Calculations on tin replacing germanium in wurtz-stannite Ag2CdGeS4 (1/4 substitution) with MACE-MPA-0+D3(BJ) (machine-learned potential) yield a substitution energy of 0.0 eV.